DFT results

* hexagonal Eu₂Co₁₂P₇ (P6̄, hexagonal): PBE+U a 9.104 Å, lattice parameter c 3.593 Å
* tetragonal Mg₃FeTe₄ (P4̄m2, tetragonal), +3.6% biaxial strain in the (110) plane: DFT-LDA a 4.381 Å, lattice parameter c 12.85 Å, theoretical density 4.320 g/cm³, average nearest-neighbor distance 2.688 Å, smallest first-neighbour distance of tellurium 2.551 Å, maximum first-shell bond length around tellurium 2.790 Å
* monoclinic SnGe₂Si₃N₈ (Pm, monoclinic), -1.2% biaxial strain in the (010) plane: DFT (PBE) a 7.767 Å, b-axis lattice constant 3.082 Å, lattice parameter c 7.900 Å, theoretical density 4.574 g/cm³, average nearest-neighbor distance 1.786 Å, smallest first-neighbour distance of tin 1.975 Å
* monoclinic W₂Se₃S (Cm, monoclinic), +0.8% biaxial strain in the (001) plane: r2SCAN+D3(BJ) a 11.41 Å, b-axis lattice constant 6.585 Å, lattice parameter c 7.480 Å, theoretical density 8.710 g/cm³, average nearest-neighbor distance 2.471 Å, smallest first-neighbour distance of tungsten 2.408 Å
* cubic PrCo₄P₁₂ (Im3̄, cubic): DFT (PBE) a 7.823 Å
* rhombohedral Y₄Ni₉Ge₅ (R3̄m, rhombohedral): DFT (PBE) a 5.257 Å, lattice parameter c 34.57 Å
* monoclinic ZrTiSe₄ (P2/m, monoclinic), -1% biaxial strain in the (100) plane: PBE+D3(BJ) a 5.955 Å, b-axis lattice constant 3.577 Å, lattice parameter c 6.202 Å, theoretical density 5.718 g/cm³, average nearest-neighbor distance 2.579 Å, smallest first-neighbour distance of selenium 2.563 Å
* Mo₂GaC MAX phase (P6₃/mmc, hexagonal), -0.75% biaxial strain in the (0001) plane: DFT (PBEsol) a 3.013 Å, lattice parameter c 13.18 Å, theoretical density 8.773 g/cm³, average nearest-neighbor distance 2.261 Å, smallest first-neighbour distance of molybdenum 2.101 Å, maximum first-shell bond length around molybdenum 2.101 Å; vs experiment: unstrained Mo2GaC (MAX phase, P63/mmc): a = 3.01, c = 13.18 Å; unstrained Mo2GaC (P63/mmc): density = 8.79 g/cm³ (theoretical density from lattice parameters)
* perovskite KNiF₃: DFT (PBE) a 4.056 Å, theoretical density 3.853 g/cm³, average nearest-neighbor distance 2.196 Å; vs experiment: a = 4.013 Å (perovskite, cubic perovskite cell), density = 3.978 g/cm³ (perovskite, 298 K, X-ray density, X-ray powder diffraction)
* monoclinic As₂Sb₂SeTe₅ (Pm, monoclinic), +1% biaxial strain in the (001) plane: PBE+D3(BJ) a 7.193 Å, b-axis lattice constant 4.159 Å, lattice parameter c 9.859 Å, theoretical density 6.433 g/cm³, average nearest-neighbor distance 2.852 Å, smallest first-neighbour distance of arsenic 2.570 Å
* CdZnTi2O6 (R3), +1% biaxial strain in the (0001) plane: DFT (PBEsol) a 5.212 Å, lattice parameter c 14.09 Å, theoretical density 5.553 g/cm³, average nearest-neighbor distance 1.935 Å, smallest first-neighbour distance of zinc 2.043 Å, maximum first-shell bond length around zinc 2.251 Å
* VNbN2 (P3m1), at 6 GPa: DFT (PBE) a 3.070 Å, lattice parameter c 5.713 Å, theoretical density 6.119 g/cm³, average nearest-neighbor distance 1.893 Å, smallest first-neighbour distance of niobium 2.006 Å, maximum first-shell bond length around niobium 2.107 Å